Q: What does r2SCAN+rVV10 give for C6H4BrNO (P21/c)?
A: The electron effective mass along the b axis is 6.8 m_0 and the me* along c is 11 m_0.

Q: What does r²SCAN give for monoclinic CdGaTaO₅ (C2/c)?
A: The me* at 4° from the (100) plane normal is 0.33 m_0, the electron effective mass along the b axis is 0.43 m_0 and the electron effective mass along a direction 4° from [001] is 0.59 m_0.

Q: What does r²SCAN give for Hf3GeO8 (I-42m)?
A: The me* (∥ ab) is 1.2 m_0 and the me* along c is 2.6 m_0.

Task: estimate the r2SCAN+U+rVV10 result for monoclinic Li₄VBr₆F (Cm).
Answer: electron effective mass along the a axis 12 m_0 and electron effective mass along the b axis 32 m_0